[PW6B95-D3(BJ)//ωB97X-D3(BJ)] the gas-phase ligand exchange Ru(Me-amd)2(CO)2 + SiH2I2 → Ru(Me-amd)I(CO)2 + SiH2IN(C(CH3)(NCH3))(CH3), Me-amd: N,N'-dimethylacetamidinate (remark: not checked against measurements; the saddle lies below the separated products): activation enthalpy at 298 K (from separated reactants, singlet path) = -18.8 kJ/mol
[PBE0-D3(BJ)//ωB97X-D3(BJ)] the gas-phase protolysis W(CH3O)Br4 + CH3OH → W(CH3O)2Br3 + HBr (remark: the same calculation in ωB97M-V missed its lab check on activation energies; strong spin-orbit coupling is left out): activation enthalpy at 298 K (from separated reactants, doublet path) = -20.0 kJ/mol